Calculated properties

ScMoN3 (Cmcm, orthorhombic) by DFT-PBEsol -> atomic volume 11.9 Å^3/atom
In3Sn (Pm-3m, cubic) by DFT (LDA) -> atomic volume 25.0 Å^3/atom
MoSiGe (P3_212, trigonal), +1.5% (0001) biaxial strain by PET-MAD-S 1.6 (machine-learned potential) -> lowest ω_opt(Γ) (< 0 if imaginary) 141.4 1/cm
Sc2GaN3 (P21/m), on the lattice of Sc2InN3 by WC -> theoretical E_g 0.84 eV